{"formula": "Ca2Al2O5", "sg": "Ima2", "case": "Na substituting for Ca, 1 in 8", "xc": "DFT-PBEsol", "energy of substitution [eV]": 4.42}
{"formula": "Hf1 Mg1 Zn2", "sg": "Fm3̄m", "case": "copper atom occupying a magnesium lattice site, 1 in every 8 substituted", "xc": "DFT-PBEsol", "energy of substitution [eV]": 0.31}
{"formula": "Hg1 S4 Zn3", "sg": "R3m", "case": "neutral antisite zinc on the mercury sublattice (site 1 of 2), 48-atom host supercell, chemical potentials taken from the elemental phases", "xc": "DFT-HSE06", "E_f [eV]": -1.68}
{"formula": "Ge2SnTe4", "sg": "C2/m", "xc": "DFT-r2SCAN", "electronic DOS in a window of about ±0.2 eV centered on the Fermi energy [states/eV per atom]": 0.380}
{"formula": "Sn3S4Se2", "case": "sheet", "xc": "r2SCAN+D3(BJ)", "calculated widest DOS gap near the Fermi level EF [eV]": 1.573, "calculated energy of the lowest unoccupied state relative to the highest occupied state [eV]": 1.573}
{"formula": "Cr6 Ta7", "case": "slab model of the (101̄1) surface, t ≈ 8 Å, outermost Cr atoms replaced with W", "xc": "DFT-r2SCAN", "calculated band gap [eV]": 0.00}
{"formula": "Al4 Ge1 Pt1", "case": "slab model of the (101) surface, thickness t ≈ 14 Å (ordered-cell indices)", "xc": "DFT-HSE06", "electronic DOS in a window of about ±0.2 eV centered on the Fermi energy [states/eV per atom]": 0.157}
{"formula": "Rb2PoCl6", "sg": "I4/m", "xc": "DFT-PBEsol", "bulk modulus [GPa]": 10}